Computed values

monoclinic ordered TiSi₀.₇₅Ge₀.₂₅ (#10), uniaxial strain ε = +1.5% along [100]
functional: DFT (r2SCAN)
longest distance from Ge to its first shell of neighbours: 3.010 Å
mean transverse strain: -0.365 %

cubic SnS₂ (#227), under an applied pressure of 3 GPa
functional: DFT (PBEsol)
mean electron mass: 0.35 m_e

rhombohedral CdCO₃ (#167), in the ZnCO₃ lattice
functional: DFT (PBEsol)
mean electron mass: 0.69 m_e

tetragonal AgCuAs₂N₄ (#82), in the CuAgP₂N₄ lattice
functional: hybrid DFT (HSE06)
calculated band gap: 2.18 eV

Rh2NiAl4 (R-3m), -4.5% biaxial strain in the (0001) plane
functional: DFT (r2SCAN)
lattice constant a: 3.955 Å
lattice constant c: 20.93 Å
density: 6.543 g/cm³
mean distance to the nearest neighbour: 2.444 Å
shortest distance from Al to its first shell of neighbours: 2.399 Å
longest distance from Al to its first shell of neighbours: 2.941 Å

TaMoCo (I4mm)
functional: DFT (PBEsol)
energy of formation: 0.10 eV/atom

rhombohedral CSe₂ (#167)
functional: DFT (PBEsol)
remark: doubtful: it includes the strain energy of another functional's geometry
energy of formation: 0.83 eV/atom

orthorhombic Al₄CuPtEu₂ (#38)
functional: SevenNet-l3i5 (machine-learned potential)
bulk modulus: 57 GPa

monoclinic Co₇Hf₂ (#12)
functional: optB88-vdW
net moment: 0.78 μB/atom

orthorhombic ordered In₀.₇₅Al₀.₂₅P₀.₅As₀.₅ (#35)
functional: hybrid DFT (HSE06)
calculated band gap: 1.44 eV

Mn2RuZnC (P4/mmm)
functional: DFT-LDA
remark: not the ground state
density of states within about 0.2 eV of the Fermi level: 0.839 states/eV per atom
spin polarisation near the Fermi level: -13.25 %
largest spin moment on one atom: 1.594 μB
magnetocrystalline anisotropy (positive for an easy axis): 0.118 meV/atom
magnetocrystalline anisotropy per volume (positive for an easy axis): 1.708 MJ/m³
orbital moment of the most magnetic element: 0.087 μB

cinnabar (HgS) (#154), +4.5% shear, axes [11̄00] and [112̄0]
functional: QSGW
calculated smallest direct gap: 3.071 eV
measured: unstrained HgS (P3121): band gap 2.1 eV (red form)

tetragonal CuCoLa₂Mg (#123)
functional: AM05
density of states within about 0.2 eV of the Fermi level: 0.669 states/eV per atom

SnGeSSe3 (P21/m), +1.5% biaxial strain in the (100) plane
functional: HSE06+D3
calculated band gap: 1.07 eV

monoclinic Ta₂MoSe₄ (#12)
functional: DFT (r2SCAN)
energy of formation: -0.66 eV/atom

triclinic C₁₀H₈Br₂Cl₂N₂Pd (#2)
functional: HSE06+D3(BJ)
lowest optical phonon at the zone centre (negative if imaginary): 40.62 cm⁻¹